crystal	space group	case	functional	result
TiAu6In	C2/m, #12	-	PET-OMAD-S (machine-learned potential)	G_Hill 29.30 GPa; Young's modulus E in the Hill approximation 82.26 GPa; VRH Poisson's ratio 0.404; polycrystalline longitudinal elastic wave velocity vl 3.340 km s⁻¹; polycrystalline transverse sound velocity 1.343 km s⁻¹; Debye temperature ΘD from the average sound velocity 175.5 K
C8H6Se2	P21/c, #14	at 3 GPa	r2SCAN+D3(BJ)	longest C bond length in the first coordination shell 1.425 Å; ΔV/V -14.12 %